{"compound": "ferroelectric orthorhombic hafnium dioxide", "system": "(100) surface, 5.2 Å thick film", "method": "PBEsol", "valence band maximum below the vacuum level [eV]": 7.44}